Simulation summary

According to GW (G₀W₀@HSE06), Bi3S3O2 in I4/mmm has a computed smallest direct gap of 1.022 eV. At the HSE06@PBE level, GeSi2O6 in C222 (+0.8% equibiaxial strain in (001)) shows a computed smallest direct gap of 6.711 eV. At the DFT-PBEsol level, Na5NpO6 in C2/m (+2.25% equibiaxial strain in (100)) shows a computed smallest direct gap of 1.346 eV. At the HSE06+D3(BJ) level, C20H10N4O2 in P-1 (pressurized to 2 GPa) shows a computed smallest direct gap of 1.759 eV and a reciprocal of the direction-averaged inverse hole effective mass of 2.492 m₀. According to DFT-PBEsol, K3Mg2F7 in I4/mmm (-3% equibiaxial strain in (001)) has a computed smallest direct gap of 7.157 eV. According to rev-vdW-DF2, Zn4S2SeTe in P3m1 has a computed smallest direct gap of 0.145 eV. According to DD-r2SCANH, Tl2PdF3Cl in Amm2 has a computed smallest direct gap of 4.206 eV. At the DFT-r2SCAN level, Cs4RbCuSb2 in R-3m shows a computed smallest direct gap of 1.381 eV.